Calculated properties

* Li$_2$Mn$_3$GaO$_8$ (lithium manganese gallium oxide) (R$\bar{3}$m, #166), under 12 GPa: r²SCAN mean atomic volume 9.0 A^3/atom
* Y2ScInN4 (R3m): PBEsol (remark: without LO-TO splitting) highest-frequency Γ mode without LO–TO splitting 586 cm-1
* aluminum chloride oxide (AlOCl) (Pmmn, #59), -1% uniaxial strain parallel to [100]: HSE06@PBE calculated minimum direct energy gap 7.427 eV
* La2ScAlO6 (P4/mmm): r2SCAN0 calculated energy gap 5.47 eV
* Ti$_3$VO$_8$ (titanium vanadium oxide) (Cm, #8): LDA net spin moment 0.08 μB/atom
* Sb$_2$Ga$_3$P$_5$ (R3m, #160): PBEsol mean atomic volume 23.1 A^3/atom
* ordered AlP$_{0.25}$As$_{0.75}$ (Amm2, #38), under +1.8% shear between [001] and [010]: HSE06@PBE calculated energy gap 1.90 eV
* ordered ScGe$_{0.5}$Si$_{0.5}$ (Amm2, #38), +0.5% (001) biaxial strain: r²SCAN mean density of states in a window of roughly ±0.2 eV centred on E$_F$ 0.460 states/eV per atom, average v$_F$ 4.808 10⁵ m/s